Simulation summary

Sb2Te3, 2D sheet
functional: HSE03
computed bandgap energy: 0.95 eV

AsP, 2D sheet, both in-plane lattice constants changed by +0.75%
functional: rSCAN
computed bandgap energy: 0.90 eV